Calculated properties

amorphous In-Ga mixed oxide with a molar In-to-Ga ratio of 1:2, Ga atom (bonded to 4 O at 1.78 to 1.93 Å), defect-free, quenched sample 6 / r²SCAN with semicore states (remark: such values missed their lab check; a learned potential made the glass) / ⁷¹Ga quadrupole coupling constant (C_Q): 20.3 MHz
amorphous Ga-Zn oxide (Ga:Zn = 2:1), Ga atom (bonded to 4 O; 3.46 Å from the defect) at an O vacancy holding one H (charge +1; as H on metal; the missing O was bonded to 2 Ga and 2 Zn; nearest metals Zn at 1.9 Å, Ga at 1.9 Å, Zn at 2.4 Å, Ga at 2.4 Å and Zn at 3.4 Å) / LAK on r²SCAN geometries (remark: such values missed their lab check; a learned potential made the glass) / ⁷¹Ga quadrupole coupling constant (C_Q): 13.9 MHz
amorphous InGaZnO_x (In/Ga/Zn molar ratio 2/3/1), Ga atom (bonded to 5 O; 3.92 Å from the defect) at interstitial H (charge +1; as a hydroxyl; nearest metals Ga at 2.4 Å, Ga at 2.5 Å, Ga at 2.6 Å, In at 2.8 Å and Zn at 2.8 Å) / LAK on r²SCAN geometries (remark: such values missed their lab check; a learned potential made the glass) / ⁷¹Ga quadrupole coupling constant (C_Q): -23.1 MHz
amorphous InGaZnO_x (In/Ga/Zn molar ratio 1/4/1), Ga atom (bonded to 4 O; 3.00 Å from the defect) at an O vacancy (charge +2; the missing O was bonded to 1 In and 2 Ga; nearest metals Ga at 2.1 Å, In at 2.1 Å, Ga at 2.6 Å, Ga at 3.0 Å and In at 3.5 Å) / r2SCAN (remark: such values missed their lab check; a learned potential made the glass) / ⁷¹Ga quadrupole coupling constant (C_Q): 22.9 MHz / ηQ: 0.29
amorphous form of Ga2O3, Ga atom (bonded to 4 O at 1.83 to 1.89 Å), defect-free, quenched sample 5 / r²SCAN with semicore states (remark: such values missed their lab check; a learned potential made the glass; the sign means little, as η is near 1) / ⁷¹Ga quadrupole coupling constant (C_Q): 16.3 MHz
amorphous InGaZnO_x (In/Ga/Zn molar ratio 3/2/1), Ga atom (bonded to 4 O; 3.37 Å from the defect) at interstitial H (charge -1; as H on metal; nearest metals In at 1.9 Å, In at 1.9 Å, Zn at 2.3 Å, In at 2.7 Å and Ga at 3.3 Å) / LAK on r²SCAN geometries (remark: such values missed their lab check; a learned potential made the glass; usually not the lowest form at this charge) / ⁷¹Ga quadrupole coupling constant (C_Q): 20.0 MHz
amorphous In-Ga oxide (In:Ga = 1:5), Ga atom (neighbours O at 1.87, 1.93, 1.97 and 2.02 Å; H at 1.67 Å; nearest metal Ga at 2.82 Å; 1.67 Å from the defect) at an O vacancy with two H 3.9 and 4.1 Å away (charge 0; as two H on metals; the missing O was bonded to 3 Ga; the metals nearest to the vacant site are Ga at 2.1 Å, Ga at 2.1 Å, Ga at 2.8 Å, Ga at 2.9 Å and Ga at 2.9 Å) / HSE06 on r²SCAN geometries (remark: such values missed their lab check; a learned potential made the glass; includes a lasting rearrangement of the glass) / ⁷¹Ga quadrupole coupling constant (C_Q): 18.1 MHz / ηQ: 0.51
amorphous Ga-Zn mixed oxide with a molar Ga-to-Zn ratio of 5:1, Ga atom (bonded to 5 O; 3.93 Å from the defect) at interstitial H (charge +1; as a hydroxyl; nearest metals Ga at 2.5 Å, Ga at 2.5 Å, Ga at 2.8 Å, Zn at 3.1 Å and Zn at 3.3 Å) / LAK on r²SCAN geometries (remark: such values missed their lab check; a learned potential made the glass) / ⁷¹Ga quadrupole coupling constant (C_Q): 20.1 MHz
amorphous InGaZnO_x (In/Ga/Zn molar ratio 1/2/1), Ga atom (bonded to 4 O at 1.78 to 1.87 Å), defect-free, quenched sample 5 / r²SCAN with semicore states (remark: such values missed their lab check; a learned potential made the glass) / ⁷¹Ga quadrupole coupling constant (C_Q): 20.4 MHz
amorphous Ga-Zn mixed oxide with a molar Ga-to-Zn ratio of 1:1, Ga atom (with a share of the trapped electrons; neighbours O at 1.85, 1.88 and 2.09 Å; nearest metal Ga at 2.52 Å; 1.67 Å from the defect) at an O vacancy holding one H (charge -1; as H on metal; the missing O was bonded to 2 Ga and 1 Zn; nearest metals Ga at 1.2 Å, Ga at 1.7 Å, Zn at 2.7 Å, Ga at 3.5 Å and Zn at 3.6 Å) / HSE06 on r²SCAN geometries (remark: such values missed their lab check; a learned potential made the glass; metals trap two of the electrons) / ⁷¹Ga quadrupole coupling constant (C_Q): 29.2 MHz / ηQ: 0.60